At the HSE06 on r2SCAN geometries level, a Ga atom (bonded to 4 O at 1.78 to 1.87 Å) in amorphous Ga-Zn mixed oxide with a molar Ga-to-Zn ratio of 2:1 (defect-free, quenched sample 8) (remark: such values missed their lab check; a learned potential made the glass) shows a quadrupole coupling C_Q of ⁷¹Ga of 15.0 MHz.